1. ScPd5Al2 in #139: DFT-PBEsol product λ⟨ω²⟩ of EPC constant and mean square phonon frequency 59 meV², logarithmic average phonon frequency ω_log 17.0 meV
2. ThAu2Al2 in P4/nmm: DFT-PBEsol product λ⟨ω²⟩ of EPC constant and mean square phonon frequency 95 meV², logarithmic average phonon frequency ω_log 10.8 meV